Q: What does r2SCAN50 give for ordered BaSi0.5Ge0.5N2 (#82) (remark: doubtful: it includes the strain energy of another functional's geometry)?
A: The ΔH_mix relative to BaSiN2 (I-42d) and BaGeN2 (I-42d) is 9.899 meV/atom.